compound	symmetry	method	density of states at the Fermi level with spin-orbit coupling [per eV per atom]
orthorhombic La12Co5Bi	#71	DFT (r2SCAN)	0.78